Task: estimate the r2SCAN ΔSCF result for a Ru atom (bonded to 12 Ru at 2.61 to 2.73 Å; 4.2 Å into the electrode from the electrode's outer plane) in a stack of amorphous Al2O3 between Ru(0001) electrodes (remark: atoms' shifts narrowly missed their lab check; one small model of the interface; the stack has a lower, rebuilt form).
Answer: Ru 3d binding energy relative to gas-phase RuO$_{4}$ (solid referenced to the Fermi level, gas to the vacuum level) -15.13 eV and XPS binding-energy shift of Ru 3d referenced to the average line in the electrode's interior 0.00 eV